Calculations on the complex formed by a C atom occupying a N lattice site and a Si atom occupying an Al lattice site (C_N–Si_Al) in wurtzite aluminium nitride (charge +1, spin 1/2, about Cs symmetry, nucleus: Al with 4 N at 1.88 to 1.93 Å, 4.81 Å from the atom with the most spin) with HSE06 yield an aluminum-27 nuclear quadrupole coupling eQV_zz/h of 4.47 MHz, a quadrupole asymmetry parameter of 0.13, a N↑ − N↓ in the atom's Voronoi cell of 0.005 electrons, a site-projected net spin of p character (PAW sphere) of 0.003 electrons and a d-orbital spin population in the atom's PAW sphere of 0.001 electrons. With DD-PBE0, we obtain for F on O's site in amorphous InGaZnO4 of low density (5.53 g/cm³) (remark: a learned potential made the glass; not checked against measurements; some of the neutral vacancies are shallow in r2SCAN, and may ionise in a larger cell) a standard deviation over sites of the Fermi level, counted upwards from the conduction band minimum, at which the ion takes two electrons and parts into a neutral O vacancy and a distant ion (charge +1) of 0.20 eV. With LAK on r2SCAN geometries, we obtain for an O atom (bonded to 4 In; 2.88 Å from the defect) at interstitial H (charge -1; as a hydroxyl; nearest metals In at 2.5 Å, In at 2.5 Å, In at 2.6 Å, In at 2.8 Å and In at 3.2 Å) in amorphous In-Ga oxide (In:Ga = 3:1) (remark: such values missed their lab check; a learned potential made the glass; metals trap two of the electrons, and in HSE06 such forms are almost never as stable as charge +1; includes a lasting rearrangement of the glass) a ¹⁷O quadrupolar coupling constant C_Q of -1.49 MHz. Calculations on O vacancy with added S near the amorphous La₂O₃/amorphous SiO₂ interface (1.8 Å into the a-La₂O₃ from interface 1) with HISS (remark: one site in one model; a nearby site is lower; a lower state of another sort isn't counted; the defect moves or rebonds away from this site; includes a wider rearrangement of the stack; its depth differs with its charge; not checked against measurements) yield a detachment energy of sulfur as a free atom, with the charge state staying at +1 of 5.13 eV. Calculations on the complex formed by a substitutional Au dopant and a substitutional Sn dopant (Au_Si–Sn_Si) in diamond cubic elemental silicon (ground-state configuration in each charge state) with HSE06 (remark: the spin is unsure) yield a lowest eigenvalue of the elastic dipole tensor in charge state +1, with the Fermi level at the VBM (positive for lattice expansion) of 2.4 eV, an intermediate principal value of the elastic dipole tensor (positive = expansive) for charge state +1, Fermi level at the VBM of 3.7 eV and a largest principal value of the elastic dipole tensor in charge state +1 with the Fermi level at the VBM (positive for lattice expansion) of 19.0 eV. Calculations on the reaction SnCl3* + H* → SnCl2* + HCl(g) (elimination from an adsorbed fragment; the group's Cl leaves with the other site's H) at the two atoms of one dimer (Ge-SnCl3 and Ge-H) on otherwise H-terminated Ge(001)-(2×1) (surface cell area 2.56 nm²) with HSE06-D3(BJ)//r2SCAN+rVV10 (remark: not checked against measurements; no saddle was found; the path's product lies well above the lowest; the surface rearranged as it relaxed) yield an activation energy of 2.22 eV. With r2SCAN, we obtain for a Zn atom (with a share of the trapped electrons; neighbours O at 2.01, 2.08 and 2.25 Å; nearest metal Zn at 2.52 Å; 2.78 Å from the defect) at interstitial H (charge -1; as a hydroxyl; nearest metals Zn at 2.5 Å, Zn at 2.5 Å, Zn at 2.8 Å, Zn at 2.9 Å and Ga at 3.0 Å) in amorphous Ga-Zn-O with Ga:Zn = 1:5 (remark: not checked against measurements; a learned potential made the glass; metals trap two of the electrons, and in HSE06 such forms are almost never as stable as charge +1; includes a lasting rearrangement of the glass; without the cell's charged background, about 0.2 eV higher per unit of positive charge; with the core hole its sign may differ) a Zn 1s binding energy shift in the initial-state approximation, relative to the Zn mean in the pristine film of 1.15 eV and an initial-state zinc 1s core-electron binding energy minus that of the same atom without the defect of 1.32 eV. Calculations on the complex formed by a La atom occupying a Zr lattice site and a Si atom occupying a Hf lattice site (La_Zr–Si_Hf) in hafnium zirconate (No. 7) (polar orthorhombic phase, Hf and Zr in alternate (001) planes, charge 0, spin 1/2, about C1 symmetry, nucleus: O with 1 Hf at 1.99 Å, 1 Zr at 2.05 Å and 1 O at 2.19 Å, with the most spin) with HSE06 (remark: a lower, rearranged state exists) yield a site-projected net spin of p character (PAW sphere) of 0.509 electrons. With r2SCAN, we obtain for W at the Σ11 (332)[1-10] symmetric tilt grain boundary in fcc Cu (one solute atom per 1.20 nm²) (remark: not checked against measurements) a free-surface segregation energy, ΔE_seg^FS, relative to substitutional solute in bulk Cu, for the lowest-energy site on either fracture surface (negative = segregation favored) of -0.06 eV. Calculations on the aqueous reaction of H₃PO₄ with Si(NH₂)₃–NH₂ (a molecular model of silicon nitride) to cleave the Si–N linkage (etchant conc. 1 M, 4 added explicit waters, 2nd alternate to the lowest path located, associative type) with PBE0-D3(BJ)/SMD//B3LYP-D4 (remark: this method missed its lab check; ωB97M-V's Si-N barriers are far below those from measured etch rates) yield a Gibbs free energy barrier at 25 °C (largest rise from the reactants or any preceding minimum) of 52.6 kJ/mol. With r2SCAN-D4/SMD//B3LYP-D4, we obtain for the Si–H bond-breaking reaction in the aqueous acid hydrolysis of Si(OH)₃-H by H₃O⁺ (microsolvated by 3 extra waters, 1 mol/L etchant, associative route) (remark: this method missed its lab check; in ωB97M-V/SMD it lies below a neighboring minimum, so is no barrier from that side; a structure keeps a stray imaginary mode; probably too high, as the hydronium must stay beside the bond) a G_rel of the 2nd TS (H transfer, 25 °C, reference: reactants at infinite separation) of 57.3 kJ/mol. With PBEsol on HSE06 geometries, we obtain for the complex formed by an O atom occupying an As lattice site and interstitial H (O_As–Hᵢ) in ZB gallium monoarsenide (charge +1, spin 1/2, about Cs symmetry, nucleus: As with 4 Ga at 2.45 to 2.46 Å, 2.45 Å from the atom with the most spin) (remark: this charge is never the stable one; the isotropic part lacks core polarization; in a test radical the isotropic part was over 25% off the all-electron value) a ⁷⁵As isotropic hyperfine coupling constant a_iso of 33.0 MHz and an axial hyperfine interaction parameter b for ⁷⁵As (where A∥ = a + 2b) of 12.8 MHz.